Computed values

We ran PBEsol on r2SCAN+rVV10 geometries on a short-circuited TiC(111)/Zn$_{0.67}$Mg$_{0.33}$O(0001)/TiC(111) capacitor with a wurtzite film and Ti-terminated electrodes (film thickness 8 cation layers, ordered zigzag chains of the minor cation, B1-TiC constrained to the film's in-plane lattice, one domain) (remark: the same calculation in HSE06 missed its lab check; the electrode is strained by up to 6.1%; an interface reacted; carriers spilled into the film in r2SCAN+rVV10, so barriers and fields reflect a pinned band edge, not the interface) and found that its n-type SBH (polarization away from the interface) is -1.04 eV, its φ$_{Bn}$ at the interface where P points from the film into the electrode is -0.07 eV, its hole SBH at the interface on the tail side of the polarization vector is 2.63 eV and its p-type SBH (polarization into the interface) is 1.66 eV.
We ran PBEsol on r2SCAN+rVV10 geometries on a shorted MFM stack of RuAl(110)/o-Hf$_{0.5}$Zr$_{0.5}$O$_2$(001) (Pca21)/RuAl(110) (8 cation planes thick, ordered alloy, CsCl-type RuAl strained to the film, abrupt single-domain model, polarization referenced to cubic fluorite, 1/2 O added per outermost cation at the top interface, P pointing toward the top interface) (remark: the same calculation in HSE06 missed its lab check) and found that its n-type SBH (polarization away from the interface) is 1.37 eV, its φ$_{Bn}$ at the interface where P points from the film into the electrode is 1.43 eV, its hole SBH at the interface on the tail side of the polarization vector is 2.67 eV and its p-type SBH (polarization into the interface) is 2.60 eV.
We ran spin-polarized r2SCAN+rVV10 on geometries relaxed without spin on a shorted capacitor of wurtzite GaN (0001) between VO2-ended SrVO3(001) electrodes (8 cation planes thick, cubic perovskite SrVO3 strained to fit the film, abrupt single-domain model) (remark: the same calculation in HSE06 missed its lab check; an electrode reconstructed; sensitive to spin; a band edge is near the Fermi level in r2SCAN+rVV10, so carriers may spill into the film; in GaN, electron barriers came out too high and hole barriers too low) and found that its n-type SBH (polarization away from the interface) is 1.72 eV, its φ$_{Bn}$ at the interface where P points from the film into the electrode is -0.27 eV, its hole SBH at the interface on the tail side of the polarization vector is 0.61 eV and its p-type SBH (polarization into the interface) is 2.61 eV.
When a short-circuited TiN(111)/AlN(0001)/TiN(111) capacitor with a wurtzite film and Ti-terminated electrodes (8 cation planes thick, rock-salt TiN strained to fit the film, abrupt single-domain model, with 1 N added for each outermost cation at its top interface, polarized toward the top interface) is calculated with RPBE on r2SCAN+rVV10 geometries (remark: the same calculation in HSE06 missed its lab check), the n-type SBH (polarization away from the interface) is 1.90 eV, the φ$_{Bn}$ at the interface where P points from the film into the electrode is 2.75 eV, the hole SBH at the interface on the tail side of the polarization vector is 2.46 eV and the p-type SBH (polarization into the interface) is 1.61 eV.
When a short-circuited capacitor of wurtzite Al$_{0.67}$Sc$_{0.33}$N (0001) between a Pt(111) bottom electrode and a Pd(111) top electrode (8 cation planes thick, ordered alloy with zigzag chains of the rarer cation, fcc Pt and fcc Pd strained to fit the film, abrupt single-domain model, polarized away from the top interface) is calculated with LDA on r2SCAN+rVV10 geometries (remark: the same calculation in HSE06 missed its lab check), the n-type SBH (polarization away from the interface) is 1.70 eV, the φ$_{Bn}$ at the interface where P points from the film into the electrode is 1.76 eV, the hole SBH at the interface on the tail side of the polarization vector is 1.07 eV and the p-type SBH (polarization into the interface) is 1.00 eV.
We ran LDA on r2SCAN+rVV10 geometries on ferroelectric orthorhombic (Pca2_1) Hf$_{0.5}$Zr$_{0.5}$O$_2$(001) sandwiched between short-circuited Cu(001) electrodes (8 cation layers thick, ordered alloy, fcc Cu strained to match the film, abrupt interfaces, single domain, polarization relative to cubic fluorite) (remark: the same calculation in HSE06 missed its lab check) and found that its n-type SBH (polarization away from the interface) is 1.48 eV, its φ$_{Bn}$ at the interface where P points from the film into the electrode is 1.80 eV, its hole SBH at the interface on the tail side of the polarization vector is 2.50 eV and its p-type SBH (polarization into the interface) is 2.18 eV.
We ran PBEsol with a finer k-mesh on r2SCAN+rVV10 geometries on a polar Pca2_1 ZrO$_2$(001) slab between the (110) faces of two tungsten electrodes shorted together (8 cation planes thick, bcc W strained to fit the film, abrupt single-domain model, polarization counted from cubic fluorite, with 1/2 O removed for each outermost cation at its top interface, polarized away from the top interface) (remark: the same calculation in HSE06 missed its lab check) and found that its n-type SBH (polarization away from the interface) is 1.16 eV, its φ$_{Bn}$ at the interface where P points from the film into the electrode is 1.63 eV, its hole SBH at the interface on the tail side of the polarization vector is 2.69 eV and its p-type SBH (polarization into the interface) is 2.22 eV.
When an MFM capacitor at V = 0 (film: Pca21 Hf$_{0.5}$Zr$_{0.5}$O$_2$ (001), both electrodes: TiN (111) with Ti termination) (8 cation planes thick, ordered alloy, rock-salt TiN strained to fit the film, abrupt single-domain model, polarization counted from cubic fluorite, with Y in place of all the outermost cations and 1/2 O removed for each outermost cation at its top interface, polarized toward the top interface) is calculated with HSE06 band edges on the r2SCAN+rVV10 line-up (remark: this method missed its lab check), the n-type SBH (polarization away from the interface) is 1.25 eV, the φ$_{Bn}$ at the interface where P points from the film into the electrode is 0.94 eV, the hole SBH at the interface on the tail side of the polarization vector is 4.50 eV and the p-type SBH (polarization into the interface) is 4.81 eV.
We ran TASK on r2SCAN+rVV10 geometries on a short-circuited Ru(0001)/wurtzite AlN(0001)/Ru(0001) capacitor (8 cation planes thick, hcp Ru strained to fit the film, abrupt single-domain model, with 1 N added for each outermost cation at its top interface, polarized away from the top interface) (remark: the same calculation in HSE06 missed its lab check) and found that its n-type SBH (polarization away from the interface) is 4.21 eV, its φ$_{Bn}$ at the interface where P points from the film into the electrode is 4.04 eV, its hole SBH at the interface on the tail side of the polarization vector is 1.80 eV and its p-type SBH (polarization into the interface) is 1.97 eV.
When a shorted capacitor of wurtzite GaN (0001) between RuO2-ended SrRuO3(001) electrodes (8 cation planes thick, cubic perovskite SrRuO3 strained to fit the film, single domain) is calculated with RPBE on r2SCAN+rVV10 geometries (remark: the same calculation in HSE06 missed its lab check; an electrode reconstructed; an interface reacted; a band edge may be pinned at the Fermi level; in GaN, electron barriers came out too high and hole barriers too low), the n-type SBH (polarization away from the interface) is 1.35 eV, the φ$_{Bn}$ at the interface where P points from the film into the electrode is 0.24 eV, the hole SBH at the interface on the tail side of the polarization vector is 0.68 eV and the p-type SBH (polarization into the interface) is 1.79 eV.
We ran RPBE on r2SCAN+rVV10 geometries on an MFM capacitor at V = 0 (film: Pca21 ZrO$_2$ (001), both electrodes: TiN (111) with Ti termination) (8 cation planes thick, rock-salt TiN strained to fit the film, abrupt single-domain model, polarization counted from cubic fluorite, with 1/2 N added for each outermost cation at its top interface, polarized toward the top interface) (remark: the same calculation in HSE06 missed its lab check) and found that its n-type SBH (polarization away from the interface) is 0.81 eV, its φ$_{Bn}$ at the interface where P points from the film into the electrode is 0.44 eV, its hole SBH at the interface on the tail side of the polarization vector is 3.14 eV and its p-type SBH (polarization into the interface) is 3.51 eV.
We ran PBEsol with a finer k-mesh on r2SCAN+rVV10 geometries on a shorted capacitor of tetragonal (P4mm) KNbO3 (001) between Co-ended CoAl(001) electrodes (16 cation planes thick, ending in NbO2 below and KO above, CsCl-type CoAl strained to fit the film, abrupt single-domain model, polarized toward the top interface, reached by spontaneous reversal from the opposite polarity) (remark: the same calculation in HSE06 missed its lab check; sensitive to the k-mesh; carriers spilled into the film in r2SCAN+rVV10, so barriers and fields reflect a pinned band edge, not the interface) and found that its n-type SBH (polarization away from the interface) is 0.24 eV, its φ$_{Bn}$ at the interface where P points from the film into the electrode is -0.12 eV, its hole SBH at the interface on the tail side of the polarization vector is 1.31 eV and its p-type SBH (polarization into the interface) is 1.67 eV.
When a shorted capacitor of wurtzite Al0.67Sc0.33N (0001) on Pt(111) and under W-ended WN(0001) (8 cation planes thick, ordered alloy with zigzag chains of the rarer cation, fcc Pt and NiAs-type WN strained to fit the film, abrupt single-domain model, polarized toward the top interface) is calculated with spin-polarized r2SCAN+rVV10 on geometries relaxed without spin (remark: the same calculation in HSE06 missed its lab check), the n-type SBH (polarization away from the interface) is 1.81 eV, the φ$_{Bn}$ at the interface where P points from the film into the electrode is 1.51 eV, the hole SBH at the interface on the tail side of the polarization vector is 1.42 eV and the p-type SBH (polarization into the interface) is 1.73 eV.
We ran PBEsol on r2SCAN+rVV10 geometries on a T-phase (P4mm) KNbO$_3$ (001) layer between two grounded Ir (001) contacts (16-cation-plane film, NbO$_2$-terminated at the bottom and KO-terminated at the top, Ir (fcc) strained to the film in-plane lattice, sharp interfaces, single domain, polarization up, toward the top electrode) (remark: the same calculation in HSE06 missed its lab check; sensitive to the k-mesh; a band edge is near the Fermi level in r2SCAN+rVV10, so carriers may spill into the film) and found that its n-type SBH (polarization away from the interface) is 0.12 eV, its φ$_{Bn}$ at the interface where P points from the film into the electrode is -0.12 eV, its hole SBH at the interface on the tail side of the polarization vector is 1.43 eV and its p-type SBH (polarization into the interface) is 1.67 eV.
We ran LDA on r2SCAN+rVV10 geometries on the Mo(110)/wz-Al$_{0.67}$Sc$_{0.33}$N(0001)/Mo(110) heterostructure under short-circuit conditions (8 cation planes thick, ordered alloy with zigzag chains of the rarer cation, bcc Mo strained to fit the film, abrupt single-domain model, with Al in place of the metal of the electrode's first plane at its top interface, polarized away from the top interface) (remark: the same calculation in HSE06 missed its lab check; an electrode reconstructed) and found that its n-type SBH (polarization away from the interface) is 0.47 eV, its φ$_{Bn}$ at the interface where P points from the film into the electrode is 1.16 eV, its hole SBH at the interface on the tail side of the polarization vector is 2.41 eV and its p-type SBH (polarization into the interface) is 1.72 eV.
We ran PBEsol on r2SCAN+rVV10 geometries on a shorted capacitor of polar (Pca21) Hf0.5Zr0.5O2 (111) between Ru(0001) electrodes (6 cation planes thick, ordered alloy, hcp Ru strained to fit the film, abrupt single-domain model, polarization counted from cubic fluorite, with Mg in place of all the outermost cations and 1 O removed for each outermost cation at its top interface, polarized toward the top interface) (remark: the same calculation in HSE06 missed its lab check) and found that its n-type SBH (polarization away from the interface) is 1.46 eV, its φ$_{Bn}$ at the interface where P points from the film into the electrode is 1.99 eV, its hole SBH at the interface on the tail side of the polarization vector is 2.48 eV and its p-type SBH (polarization into the interface) is 1.94 eV.
We ran PBEsol on r2SCAN+rVV10 geometries on ferroelectric orthorhombic (Pca2_1) ZrO$_2$(111) sandwiched between short-circuited Ag(111) electrodes (single-domain film of 6 cation layers, sharp interfaces, fcc Ag electrodes strained to the film lattice, P relative to cubic fluorite) (remark: the same calculation in HSE06 missed its lab check; the electrode is strained by up to 6.2%) and found that its n-type SBH (polarization away from the interface) is 1.46 eV, its φ$_{Bn}$ at the interface where P points from the film into the electrode is 0.99 eV, its hole SBH at the interface on the tail side of the polarization vector is 2.38 eV and its p-type SBH (polarization into the interface) is 2.85 eV.
When ferroelectric orthorhombic (Pca2_1) Hf$_{0.5}$Zr$_{0.5}$O$_2$(111) sandwiched between short-circuited Pt(111) electrodes (6 cation planes thick, ordered alloy, fcc Pt strained to fit the film, abrupt single-domain model, polarization counted from cubic fluorite, with 1 O added for each outermost cation at its top interface, polarized away from the top interface) is calculated with LDA on r2SCAN+rVV10 geometries (remark: the same calculation in HSE06 missed its lab check; an electrode reconstructed), the n-type SBH (polarization away from the interface) is 2.63 eV, the φ$_{Bn}$ at the interface where P points from the film into the electrode is 2.05 eV, the hole SBH at the interface on the tail side of the polarization vector is 1.32 eV and the p-type SBH (polarization into the interface) is 1.90 eV.
We ran LDA on r2SCAN+rVV10 geometries on a T-phase (P4mm) PbTiO$_3$ (001) layer between two grounded Fe (001) contacts (17-cation-layer film, PbO termination, bcc-Fe strained to the film lattice, abrupt monodomain model) (remark: the same calculation in HSE06 missed its lab check; carriers spilled into the film in r2SCAN+rVV10, so barriers and fields reflect a pinned band edge, not the interface; electrons in the film probably pin an interface's barrier) and found that its n-type SBH (polarization away from the interface) is 0.47 eV, its φ$_{Bn}$ at the interface where P points from the film into the electrode is -0.09 eV, its hole SBH at the interface on the tail side of the polarization vector is 1.14 eV and its p-type SBH (polarization into the interface) is 1.70 eV.
When a polar Pca2_1 Hf$_{0.5}$Zr$_{0.5}$O$_2$(001) slab between the (110) faces of two molybdenum electrodes shorted together (8 cation planes, ordered alloy film, bcc Mo strained in-plane to the film, monodomain with abrupt interfaces, P from cubic fluorite, top electrode's first atomic layer swapped entirely for W, down-polarized (away from the top interface)) is calculated with r2SCAN+rVV10 (remark: the same calculation in HSE06 missed its lab check), the n-type SBH (polarization away from the interface) is 1.52 eV, the φ$_{Bn}$ at the interface where P points from the film into the electrode is 1.59 eV, the hole SBH at the interface on the tail side of the polarization vector is 3.09 eV and the p-type SBH (polarization into the interface) is 3.01 eV.
We ran PBEsol on r2SCAN+rVV10 geometries on a short-circuited NbN(111)/Al$_{0.86}$B$_{0.14}$N(0001)/NbN(111) capacitor with a wurtzite film and Nb-terminated electrodes (film thickness 8 cation layers, ordered zigzag chains of the minor cation, B1-NbN constrained to the film's in-plane lattice, one domain) (remark: the same calculation in HSE06 missed its lab check; an electrode reconstructed; an interface reacted) and found that its n-type SBH (polarization away from the interface) is 1.68 eV, its φ$_{Bn}$ at the interface where P points from the film into the electrode is 2.07 eV, its hole SBH at the interface on the tail side of the polarization vector is 2.76 eV and its p-type SBH (polarization into the interface) is 2.36 eV.
When a short-circuited capacitor of tetragonal P4mm KNbO$_3$(001) with VN(001) electrodes (16 cation planes thick, ending in NbO2 below and KO above, rock-salt VN strained to fit the film, started as one domain, polarized away from the top interface) is calculated with r2SCAN+rVV10 (remark: the same calculation in HSE06 missed its lab check; sensitive to the k-mesh; carriers spilled into the film in r2SCAN+rVV10, so barriers and fields reflect a pinned band edge, not the interface), the n-type SBH (polarization away from the interface) is -0.49 eV, the φ$_{Bn}$ at the interface where P points from the film into the electrode is -0.27 eV, the hole SBH at the interface on the tail side of the polarization vector is 2.47 eV and the p-type SBH (polarization into the interface) is 2.26 eV.